Simulation summary

| Compound | Symmetry | Case | Method | Interatomic distance of the most elongated Hf-O neighbor pair at 10% strain in tension [angstrom] | Interatomic distance of the most elongated Hf-O neighbor pair at 11.2% strain in tension [angstrom] | Interatomic distance of the most elongated Hf-O neighbor pair at 11.6% strain in tension [angstrom] |
|---|---|---|---|---|---|---|
| HfO$_{2}$ | No. 14 | baddeleyite-type, a < b < c setting, β = 100°, fully relaxed uniaxial tension in the [100] direction | DFT-r2SCAN | 2.246 | 2.291 | 2.330 |